DFT (r2SCAN) predicts that In substituting for Hf adjacent to Mg substituting for Hf in monoclinic HfO2 (charge state -1) (remark: such values missed their lab check, which had only other elements) has an initial-state chemical shift of the hafnium 4f binding energy for one atom 4.4 Å from the centre of the defect, referenced to the perfect lattice of -0.28 eV and an initial-state chemical shift of the hafnium 4f binding energy for one atom 4.5 Å from the centre of the defect, referenced to the perfect lattice of -0.19 eV.